{"compound": "Sn₂ZnN (tin zinc nitride)", "space_group": "No. 12", "method": "PET-MAD-S 1.6 (machine-learned potential)", "bulk elastic modulus [GPa]": 66}
{"compound": "CoPdNi₄ intermetallic", "space_group": "No. 65", "method": "DFT-PBEsol", "bulk elastic modulus [GPa]": 224}
{"compound": "FrScS₂ (francium scandium sulfide)", "space_group": "No. 194", "method": "SG4", "bulk elastic modulus [GPa]": 50}
{"compound": "LaYInZn", "space_group": "F-43m", "method": "PBEsol+SOC", "bulk elastic modulus [GPa]": 59}
{"compound": "Hf3ZrH8", "space_group": "I4/mmm", "method": "PET-OMAD-S (machine-learned potential)", "bulk elastic modulus [GPa]": 154}
{"compound": "ordered Ba₀.₅Sr₀.₅Al₂O₄", "space_group": "No. 1", "method": "MACE-MPA-0 (machine-learned potential)", "bulk elastic modulus [GPa]": 77}
{"compound": "AlZr₂Sn intermetallic", "space_group": "No. 139", "method": "DFT-PBEsol", "bulk elastic modulus [GPa]": 110}
{"compound": "Ti₂AgNiAl₂ intermetallic", "space_group": "No. 187", "method": "PET-OMat-S (machine-learned potential)", "bulk elastic modulus [GPa]": 120}
{"compound": "SrAuNiZn", "space_group": "R3m", "method": "DFT-PBEsol", "bulk elastic modulus [GPa]": 64}
{"compound": "Mg3Rh2Ir", "space_group": "Cmmm", "method": "DFT-PBEsol", "bulk elastic modulus [GPa]": 137}
{"compound": "Zr₄Ta₄ZnAu₃ intermetallic", "space_group": "No. 107", "method": "DFT-PBEsol", "bulk elastic modulus [GPa]": 157}
{"compound": "VTi₃C₄ (vanadium titanium carbide)", "space_group": "No. 65", "method": "DFT-PBEsol", "bulk elastic modulus [GPa]": 283}
{"compound": "MgIn₂Ru₃Ir₃Sn₃", "space_group": "No. 44", "method": "DFT-PBEsol", "bulk elastic modulus [GPa]": 194}
{"compound": "KRuSe₂ (potassium ruthenium selenide)", "space_group": "No. 160", "method": "PET-OMat-S (machine-learned potential)", "bulk elastic modulus [GPa]": 51}
{"compound": "V₃Re intermetallic", "space_group": "No. 225", "method": "DFT-PBEsol", "bulk elastic modulus [GPa]": 256}
{"compound": "ordered In₀.₁₂₅Ga₀.₅Al₀.₃₇₅N", "space_group": "No. 160", "method": "DFT-PBEsol", "bulk elastic modulus [GPa]": 183}